DFT results

According to r2SCAN, the (10-12) surface of BiHfSbO6 (space group P-31c) (ending in 2 O over O, from the bulk band edges) has an electron affinity χ of 3.90 eV. According to r2SCAN+rVV10, the (001) face of GeTe2 (space group I-42d, no. 122) (top layer 2 Te, then Ge, from the bulk band edges) has an electron affinity χ of 4.74 eV. According to HSE06, the (100) surface of LiZnPO4 (space group Pna21) (ending in LiZnO2 over O, from the bulk band edges) has an electron affinity χ of 1.80 eV. At the HSE06 level, the (0001) surface of GaAl7O12 (space group R-3) (ending in GaAl3 over 12 O, from the bulk band edges) shows an electron affinity χ of 0.09 eV. According to HSE06, the (101) surface of CO2 (space group P42/mnm) (ending in O over C, from the bulk band edges) has an electron affinity χ of 1.41 eV. According to HSE06, the (001) face of CaCu2O3 (space group Pmmn, no. 59) (top layer Ca, then O, from the bulk band edges) (remark: The ionisation energy lies outside the usual range, so it may be wrong) has an electron affinity χ of -0.73 eV. At the HSE06 level, the (100) face of Rb2Cu(H2P2O7)2·2H2O (space group P-1, no. 2) (top layer H (out of HO), then O (out of HO) and Rb, from the bulk band edges) shows an electron affinity χ of 2.65 eV. At the r2SCAN+rVV10 level, the (001) face of ordered AlSb0.5As0.5 (space group P-4m2, no. 115) (top layer a half-occupied layer of Al, then Sb, from the bulk band edges) shows an electron affinity χ of 4.22 eV. According to HSE06, the (100) face of ZrGe2O6 (space group C2/c, no. 15) (top layer O, then Ge, O and O, from the bulk band edges) has an electron affinity χ of 3.44 eV. At the HSE06 level, the (110) face of MgGa2TeO6 (space group C2/c, no. 15) (top layer O, then Ga and O, from the bulk band edges) shows an electron affinity χ of 3.63 eV. According to HSE06, the (110) face of Sr5Si2N6 (space group C2/c, no. 15) (top layer N, then Sr, from the bulk band edges) has an electron affinity χ of 0.18 eV. At the r2SCAN+rVV10 level, the (011) face of CsCuBr3 (space group C2221, no. 20) (top layer Br, then Cu (out of CuBr), a half-occupied layer of Br, Br (out of CuBr) and Br, from the bulk band edges) shows an electron affinity χ of 6.01 eV.